| compound | space group | case | theory | remark | result |
|---|---|---|---|---|---|
| non-crystalline In–Ga–Zn oxide with [In]:[Ga]:[Zn] = 2:2:1 | - | O atom (bonded to 3 In and 1 Ga; 3.41 Å from the defect) at interstitial H (charge -1; as H on metal; nearest metals In at 1.9 Å, In at 1.9 Å, Zn at 3.0 Å, Ga at 3.3 Å and In at 3.4 Å) | HSE06 on r2SCAN geometries | such values missed their lab check; a learned potential made the glass; usually not the lowest form at this charge | quadrupole coupling C_Q of ¹⁷O 3.96 MHz |
| beta-carborundum | - | vacancy-H pair (V_Si–H_i), 3C polytype, charge -1, spin 1, about C3v symmetry, nucleus: Si with 4 C at 1.83 to 1.91 Å, 1.83 Å from the atom with the most spin, mean of 3 alike | r2SCAN on HSE06 geometries | - | net spin on the atom (in its Voronoi cell) 0.000 electrons |
| isolated tin adatom on an unsupported 2H-MoTe2 monolayer | - | - | r2SCAN+rVV10 | such values missed their lab check | transition level above valence band (+2/+1) -0.18 eV; transition level below conduction band (+2/+1) 1.36 eV; transition level relative to the vacuum level (+2/+1) -5.26 eV; transition level above valence band (+1/0) 0.45 eV; transition level below conduction band (+1/0) 0.72 eV; transition level relative to the vacuum level (+1/0) -4.62 eV |
| bare Cu(111) surface | - | reaction Ru(EtCp)2 → C14H17Ru* + H* (by C-H scission; Ru(EtCp)2 = bis(ethylcyclopentadienyl)ruthenium) at a full inhibitor layer of ethanol (bound by EtOH → C2H5O* + ½ H2; 4.7 per nm²), A = 1.48 nm² per cell | r2SCAN+rVV10 | an unconfirmed saddle; the inhibitors move aside, over an unknown barrier | Bader charge of the reacting C atom at the transition state -0.17 e; Bader charge of the reacting H atom at the transition state -0.13 e |
| ligand-exchange pathway from SiCl(CH3)3 + Si2H6 to SiHCl(CH3)2 + CH3SiH2SiH3 in the gas phase | - | - | transition-state theory with Eckart tunneling on PBE0-D3(BJ)//ωB97X-D3(BJ) | not checked against measurements | log10 of the rate constant in cm³ molecule⁻¹ s⁻¹ (100 °C, high-pressure limit) -51.6; log10 of the rate constant in cm³ molecule⁻¹ s⁻¹ (200 °C, high-pressure limit) -43.9; log10 of the rate constant in cm³ molecule⁻¹ s⁻¹ (300 °C, high-pressure limit) -38.8; log10 of the rate constant in cm³ molecule⁻¹ s⁻¹ (400 °C, high-pressure limit) -35.3 |
| bare Ru(0001) surface | - | reaction Ru(EtCp)(NC4H4) → Ru(EtCp)* + NC4H4* (Ru(EtCp)(NC4H4) = (ethylcyclopentadienyl)(pyrrolyl)ruthenium) at a full inhibitor layer of (dimethylamino)trimethylsilane (bound by SiMe3(NMe2) → SiC5H14N* + ½ H2; 1.9 per nm²), A = 1.57 nm² per cell | rev-vdW-DF2//r2SCAN+rVV10 | not checked against measurements; the inhibitors move aside, over an unknown barrier | reaction energy (from the separated reactants to the adsorbed products) -0.37 eV |
| the reaction CN* → C* + N* on Al-terminated RuAl(100) | - | - | RPBE//rev-vdW-DF2 | not checked against measurements | reaction energy (each species adsorbed separately) 1.01 eV |
| gaseous GaH2F⁺ | - | doublet, rearranged, cation of: fluorodihydridogallium | ωB97X-D3(BJ) | - | Hirshfeld charge on the Ga atom 0.76 e; least positive Hirshfeld charge on one H atom 0.02 e; most positive Hirshfeld charge on one H atom 0.30 e; Hirshfeld charge on the F atom -0.08 e; Hirshfeld spin population on the Ga atom 0.69; lowest Hirshfeld spin population on one H atom 0.00 |
| beta-gallium sesquioxide | No. 12 | vacancy on the Ga sublattice, on Ga bonded to 4 O at 1.84 Å on average, magnetization 1 μB per cell at charge 0 and 2 μB per cell at charge -1, not the lowest-energy form at charge 0 | r²SCAN | one charge is never the lowest (negative U); may be a broken-symmetry spin state; the host also self-traps holes; such energies were too low in their lab check | vertical photoionization energy (hole release from charge 0) 1.44 eV |
| SiH2Cl2 adsorption on Ni-terminated δ-Ni2Si(100), axes ordered b < a < c | - | - | detailed balance with unit sticking on r2SCAN+rVV10//rev-vdW-DF2 | the same calculation in rev-vdW-DF2 missed its lab check on binding energies | log10 of the desorption rate constant in s⁻¹ (200 °C) -5.9; log10 of the desorption rate constant in s⁻¹ (300 °C) -2.0; log10 of the desorption rate constant in s⁻¹ (400 °C) 0.7 |
| non-crystalline In–Ga–Zn oxide with [In]:[Ga]:[Zn] = 2:1:3 | - | O atom (bonded to 1 Ga and 2 Zn at 1.90 to 1.92 Å), pristine, quenched model 2 | r²SCAN | such values missed their lab check; a learned potential made the glass | quadrupole coupling C_Q of ¹⁷O 4.65 MHz; field-gradient asymmetry η 0.46 |
| a-SiO2 with 4.1 Si-CH3 groups/nm² | - | etch step (*O)2Si(CH3)2 + H2O(g) → (*O)2Si(CH3)(OH) + CH4(g) (H2O replacing CH3), Si site with initial bond lengths Si-O 1.64, 1.65 Å and Si-C 1.84, 1.85 Å, breaking the 1.85 Å bond, 1.45 nm² cell | HSE06-D3(BJ)//r2SCAN+rVV10 | may include the release of crowding strain; one patch of a glass that a learned potential made; one site of one small amorphous model | theoretical gap of the thin slab with its surface states (after the step, with any gaseous product gone) 7.33 eV; highest occupied level of the slab (after the step, with any gaseous product gone, relative to vacuum) -8.50 eV; lowest unoccupied level of the slab (after the step, with any gaseous product gone, relative to vacuum) -1.18 eV |
| amorphous Ga-Zn oxide (Ga:Zn = 1:5) | - | H atom (neighbours Zn at 1.82 Å (which has 2 O), Zn at 1.83 Å (3 O), Zn at 1.86 Å (3 O); nearest O at 2.83 and 2.91 Å) at an O vacancy holding one H (charge 0; as H on metal; the missing O was bonded to 4 Zn; nearest metals Zn at 1.8 Å, Zn at 1.8 Å, Zn at 2.2 Å, Zn at 2.7 Å and Zn at 3.3 Å) | LAK on r2SCAN geometries | not checked against measurements; a learned potential made the glass; it may ionize in a larger cell; this form is never the stable one in HSE06 | isotropic ¹H hyperfine coupling 9.7 MHz; principal ¹H hyperfine value (smallest in size) 8.3 MHz; principal ¹H hyperfine value (middle in size) 8.7 MHz; principal ¹H hyperfine value (largest in size) 12.2 MHz |
| gas-phase reaction SiF2(OH)2 → SiF(OH)2 + F | - | - | PBE0-D3(BJ) | - | Si-F distance to the leaving ligand in the reactant 1.582 Å; total Wiberg-Mayer bond order to the leaving ligand 0.66; relaxed force constant of the bond that breaks 554 N/m; Bader charge on the leaving ligand in the reactant -0.86 e; electronic dissociation energy to unrelaxed fragments 667 kJ/mol |
| gaseous MoCp2H | - | name: bis(cyclopentadienyl)hydridomolybdenum | r2SCAN-D4//ωB97X-D3(BJ) | not checked against measurements | vertical ionization energy 6.15 eV; adiabatic ionization energy 6.00 eV; vertical electron affinity 0.45 eV; adiabatic electron affinity 0.61 eV; anion vertical detachment energy 0.65 eV |
| aqueous conversion of [Pb(C6H4N3)(H2O)5]⁺ (roughly pentagonal pyramidal, singlet, ligand bound by 1 ring N) to [Pb(C6H4N3)(H2O)4]⁺ (square pyramidal, singlet, ligand bound by 1 ring N) | - | balanced by liquid water; ligand, in any protonation state: benzotriazole | LC-ωPBE-D3(BJ)/SMD//B3LYP-D4 with no outer waters | not checked against measurements | standard Gibbs energy change at 25 °C -14.8 kJ/mol |
| dissociative electron ionisation of isolated AlF(OH) (products: AlF, OH⁺, 2 e⁻) | - | - | ωB97M-V//ωB97X-D3(BJ) | not checked against measurements | thermochemical threshold energy at 0 K 16.06 eV |
| Hf0.5Zr0.5O2 (orthorhombic, (100) orientation) on SiO2 (amorphous) | - | O vacancy (charge 0; 5.7 Å into the orthorhombic Hf0.5Zr0.5O2 from the interface; nearest its centre are Hf at 2.0 Å, Zr at 2.1 Å and Hf at 2.1 Å) in a stack | PBEsol on HSE06 geometries | atoms' shifts narrowly missed their lab check; one small model of the interface; the alloy is an ordered stand-in | initial-state O 1s binding-energy shift caused by the defect (mean over 2 atoms 2.8 Å from the defect's centre, the lower in value of 2 sorts there) 0.03 eV; initial-state O 1s binding-energy shift caused by the defect (one atom 2.8 Å from the defect's centre, the higher in value of 2 sorts there) 0.10 eV; initial-state O 1s binding-energy shift caused by the defect (mean over 2 atoms 2.9 Å from the defect's centre) 0.05 eV; initial-state O 1s binding-energy shift caused by the defect (one atom 3.0 Å from the defect's centre) 0.02 eV; initial-state Zr 3d binding-energy shift caused by the defect (one atom 3.0 Å from the defect's centre) -0.15 eV; initial-state O 1s binding-energy shift caused by the defect (one atom 3.2 Å from the defect's centre) -0.01 eV |
| an isolated pair of neutral F and Rh atoms | - | lowest electronic state found, relative to the separate atoms | scalar-relativistic Hartree-Fock | not checked against measurements | interaction energy (0.5 Å apart) 806.0 eV; interaction energy (0.6 Å apart) 432.2 eV; interaction energy (0.7 Å apart) 240.3 eV; interaction energy (0.8 Å apart) 141.2 eV; interaction energy (0.9 Å apart) 86.33 eV; interaction energy (1 Å apart) 52.99 eV |
| gas-phase abstraction reaction of SiH3N(CH3)2 with CH3 to give SiH2N(CH3)2 and CH4 | - | - | PBE0-D3(BJ)//ωB97X-D3(BJ) | - | reaction enthalpy at 298 K -74.1 kJ/mol |
| β-trisilicon tetranitride | - | Rh at an interstitial site, μ_tot(q = +1) = 2 μB, μ_tot(q = 0) = 1 μB | DD-r2SCAN | such barriers missed their lab check, and real ones can be far lower | Marcus capture barrier (electron capture at charge +1) 1.09 eV; Marcus capture barrier (hole capture at charge 0) 2.13 eV |
| a 4-atom Fe cluster on bare TiN(111), ending in Ti | - | unreacted with the surface | r2SCAN+rVV10 | this method missed its lab check; the slab's magnetism may be an artefact; its magnetic state differs between methods | energy of the heaped or upright form less the flat-lying form 1.28 eV |
| Bi adatom on a free-standing 1H-MoS2 monolayer with a V_S2 column vacancy (top and bottom S of the same column missing) | - | - | rev-vdW-DF2 on r2SCAN+rVV10 geometries | not checked against measurements | barrier to pass through the sheet from where it lands 4.52 eV |
| SiCH3 on the (110) surface of molybdenum precovered with 12.5 carbon atoms per nm² | - | in-plane cell area 1.12 nm² | optB88-vdW//rev-vdW-DF2 | the same calculation in rev-vdW-DF2 missed its lab check on clean surfaces; the surface itself rearranges; the layer rearranges into a lower form than its reference; the layer has a lower arrangement that the search missed; may include a further rebuilding of the surface | formation energy (against CH4(g), SiH4(g) and H2(g)) -1.54 eV; change in adsorption energy from the clean surface (positive if weaker) -0.29 eV |
| polar orthorhombic (Pca21) ZrO2 with Sr on 3.12% of the cation sites and compensating vacancies on 1.56% of the O sites | - | no applied stress, one quasirandom Zr31SrO63 supercell, single-domain homogeneous reversal, Pbcm-mediated, O crossing from one side of the cation planes to the other | HSE06 on r2SCAN+rVV10 geometries | not checked against measurements | switching barrier 159.2 meV per formula unit |
| adsorbed Ir monomer on compressively strained Ti(0001) (1.5%, biaxial) | - | - | r2SCAN+rVV10 | this method missed its lab check on metal adatoms | adsorption energy from the free atom (negative if bound) -8.111 eV |
| (Mg, Hf)-codoped w-GaN with Mg on 8.33% and Hf on 8.33% of cation sites | - | (0001) monodomain film, in-plane biaxial strain +2%, a single quasi-random Ga40Mg4Hf4N48 configuration | r2SCAN+rVV10 | - | clamped-ion piezoelectric constant e33 -0.74 C/m²; internal-strain part of the piezoelectric constant e33 2.32 C/m²; clamped-ion elastic constant C33 395 GPa |
| CuCl2(001) | - | reaction Cu* + 2 Cl* + 2 THF(g) → Cu vacancy + CuCl2(THF)2(g) at a top Cu atom (originally bonded to 4 Cl), 1.67 nm² cell | rev-vdW-DF2//r2SCAN+rVV10 | not checked against measurements; a lower magnetic state may exist; its electronic state is in doubt | overall reaction energy per atom removed 1.57 eV |
| bare (100) face of TiN vs. amorphous SiO2 with 4.1 OH per nm² | - | initial uptake of bis(cyclopentadienyl)ruthenium after the inhibitor ethanol (100 Pa; a full layer wherever it stays), precursor partial pressure 10 Pa | transition-state theory on rev-vdW-DF2//r2SCAN+rVV10 (no better than guessing on published processes) | this method missed its lab check on sticking probabilities; first steps on ideal surfaces, not a film's selectivity; one patch of a glass that a learned potential made; the slab has a lower form; this approach missed its lab check on selectivity; uptake on TiN(100) may be too low | log10 of the uptake rate on TiN(100) over that on SiO2 (150 °C) -20.0; log10 of the uptake rate on TiN(100) over that on SiO2 (250 °C) -17.0; log10 of the uptake rate on TiN(100) over that on SiO2 (350 °C) -14.9 |
| reaction of the HF2⁻ ion with Si(GeH3)2(SiH3)-H (a cluster model of SiGe) in water that breaks the Si-H bond | - | with 3 extra explicit water molecules and 1 M etchant, via an associative route | B3LYP-D4/C-PCM | this method missed its lab check | Gibbs energy rise at 25 °C (between the two points that set ωB97M-V's barrier) 105.4 kJ/mol |
| dissociative electron capture by gaseous BHI to give BI⁻ and atomic hydrogen | - | - | ωB97M-V//ωB97X-D3(BJ) | not checked against measurements | thermochemical threshold energy at 0 K 2.30 eV |
| CrB-type calcium monosilicide | - | - | r²SCAN | not checked against measurements | ballistic conductance per area (across the (111) plane) 0.273 ×10¹⁵ S/m²; ballistic conductance per area (mean over all planes) 0.242 ×10¹⁵ S/m² |